crystal, symmetry, case, method, remark, result
AlAs₄In₃, No. 215, self-trapped hole (STH), r2SCAN+rVV10, no self-trapped carrier was found, self-trapping energy 0.00 eV
LaOSbZn, No. 129, self-localized electron, r²SCAN, no self-trapped carrier was found, self-trapping energy 0.00 eV
Ga2SbAs, I-42d, self-trapped hole, r2SCAN+rVV10, no self-trapped carrier was found, self-trapping energy 0.00 eV
Cu6NbVTe8, P-42m, self-trapped electron, r2SCAN+rVV10, no self-trapped carrier was found, self-trapping energy 0.00 eV
Ba₂C₆MgN₆O₆, No. 148, self-trapped hole (STH), r²SCAN, -, self-trapping energy 0.55 eV; energy level above the valence band maximum 1.52 eV; lattice deformation energy 0.97 eV; hopping barrier 0.06 eV
AgIn(SO4)2, C2/m, self-trapped electron, r²SCAN, -, self-trapping energy 0.48 eV; energy level below the conduction band minimum 2.14 eV; lattice deformation energy 1.66 eV; hopping barrier 0.48 eV
In2Se2S, C2/m, self-trapped hole, r2SCAN+rVV10, "The perfect crystal gains by a distortion that a defect or a carrier set off in another calculation, so it is probably unstable at 0 K, and these numbers are for the undistorted form", self-trapping energy 0.01 eV; energy level above the valence band maximum 1.01 eV; lattice deformation energy 1.00 eV
Ag₂CdGa₂S₈Zn₃, No. 1, self-trapped hole (STH), r²SCAN, no self-trapped carrier was found, self-trapping energy 0.00 eV
Cs2Rb3Br5, C2/m, self-trapped hole, r2SCAN+rVV10, -, self-trapping energy 0.93 eV; energy level above the valence band maximum 2.49 eV; lattice deformation energy 1.56 eV
MgZn2Te3, Cc, self-trapped electron, r2SCAN+rVV10, no self-trapped carrier was found, self-trapping energy 0.00 eV
As₄CdMgSi₂, No. 82, self-localized electron, r²SCAN, no self-trapped carrier was found, self-trapping energy 0.00 eV
hexagonal Rb3Sb, P63/mmc, self-trapped hole, r2SCAN+rVV10, -, self-trapping energy 0.02 eV
BaO₁₇Si₅Y₄, No. 11, self-localized electron, r²SCAN, -, self-trapping energy 0.44 eV; energy level below the conduction band minimum 1.80 eV; lattice deformation energy 1.36 eV
marrite (AgAsPbS₃), -, self-localized electron, r²SCAN, the carrier may be free, self-trapping energy 0.21 eV
Mg₃O₄Zn, No. 8, self-trapped hole (STH), r²SCAN, -, self-trapping energy 0.32 eV; energy level above the valence band maximum 0.94 eV; lattice deformation energy 0.62 eV; hopping barrier 0.07 eV
Ba2CaC6O6N6, R-3, self-trapped hole, r²SCAN, -, self-trapping energy 0.76 eV; energy level above the valence band maximum 2.02 eV; lattice deformation energy 1.26 eV